Compound & Space group & Case & Theory & Remark & Magnetization M [μB per atom] \\
\hline
NaCl-type CeSb & - & (001)-oriented surface, slab thickness = 9.4 Å & optPBE-vdW & - & 0.45 \\
orthorhombic MnPt$_{4}$CoNi$_{3}$ & Imm2, orthorhombic & - & DFT-HSE06 & - & 1.15 \\
rhombohedral K$_{4}$FeOsRu$_{2}$O$_{12}$ & R3m, rhombohedral & - & DFT-r2SCAN & doubtful & 0.46 \\
tetragonal Fe$_{3}$RhCo$_{2}$ & P4/mmm, tetragonal & (110)-oriented surface, slab thickness = 6.0 Å & HISS & - & 2.39 \\
V2Pt3S3Se7 & Cm & - & rVV10 & - & 0.13 \\
tetragonal CoNi$_{2}$Cu$_{2}$ & I4mm, tetragonal & - & DFT-r2SCAN & - & 0.60 \\
triclinic FeN$_{4}$ & P-1, triclinic & (110)-oriented surface, slab thickness = 7.1 Å & MVS & - & 0.60 \\
tetragonal IrCoGa$_{2}$ & P4/mmm, tetragonal & (110)-oriented surface, slab thickness = 6.3 Å & DFT-r2SCAN & - & 0.37 \\
MnNi3 & I4/mmm & (100) surface, 3.5 Å film & DFT-PBEsol & not the ground state; doubtful & 1.50 \\
Cs$_{2}$Rh$_{2}$NiS$_{4}$ & - & (110) thin film, ~8 Å thick, indexed on the ordered crystal's axes, outermost S replaced by Te & DFT-HSE06 & - & 0.22 \\
thortveitite-type Mn$_{2}$As$_{2}$O$_{7}$ & - & (110)-oriented surface, slab thickness = 5.2 Å & HLE17 & not the ground state & 0.91 \\
cubic HfRhCoGa & F-43m, cubic & (110)-oriented surface, slab thickness = 8.6 Å & DFT-PBEsol & - & 0.00 \\
trigonal VCl$_{3}$ & P-31m, trigonal & - & HSE06+D3 & - & 0.50 \\
PdNi & P3m1 & (11-20) surface, 5.3 Å film & DFT-r2SCAN & - & 0.59 \\
monoclinic Fe$_{2}$P$_{2}$O$_{7}$ & P2$_{1}$/c, monoclinic & (010)-oriented surface, slab thickness = 4.9 Å & DFT-HSE06 & - & 0.73 \\
monoclinic Sc$_{2}$Mn$_{2}$Ga$_{2}$C & C2/m, monoclinic & (100)-oriented surface, slab thickness = 8.7 Å & DFT-r2SCAN & - & 0.83 \\
Cs2OsCl6 & Fm-3m & (110) surface, 10.8 Å film & DFT-PBEsol & - & 0.22 \\
tetragonal DyNi2P2 & #139 & - & HISS & - & 1.00 \\
Mg4CuO5 & I4/mmm & - & DFT-r2SCAN & - & 0.10 \\
tetragonal ScMn$_{2}$Al$_{4}$ & I4/mmm, tetragonal & - & DFT-r2SCAN & - & 0.64 \\
hexagonal MnFe$_{2}$Co & P-6m2, hexagonal & (11-20)-oriented surface, slab thickness = 4.9 Å & DFT-r2SCAN & - & 2.94 \\
FeIrB & - & (100) thin film, thickness t ≈ 8 Å (ordered-cell indices) & DFT-r2SCAN & - & 0.98 \\
CrCoPt2 & I4/mmm & (100) surface, 3.7 Å film & DFT-PBEsol & not the ground state & 1.05 \\
tetragonal CoPtPdNi & I-4m2, tetragonal & - & BLYP & - & 0.78 \\
hexagonal Ni$_{7}$Ru & P-6m2, hexagonal & - & DFT-r2SCAN & - & 0.81 \\
FeTa2S6 & C2/m & - & SCAN+rVV10 & - & 0.25 \\
scheelite EuVO$_{4}$ & - & - & TM & - & 1.00 \\
trigonal MnIr$_{3}$Al$_{2}$ & P-3m1, trigonal & - & DFT-HSE06 & - & 0.73 \\
tetragonal YHf$_{4}$Co$_{5}$ & P4/mmm, tetragonal & (101)-oriented surface, slab thickness = 9.2 Å & DFT-r2SCAN & - & 0.44 \\
L21 MnCu$_{2}$In & - & (110)-oriented surface, slab thickness = 8.6 Å & DFT-PBEsol & - & 0.96 \\
Nb$_{2}$Cu & - & (001) thin film, thickness ~9 Å, V replacing the outermost Nb atoms & DFT (LDA) & - & 0.00 \\
double perovskite MgLa$_{2}$IrO$_{6}$ & - & - & DFT-HSE06 & - & 0.10 \\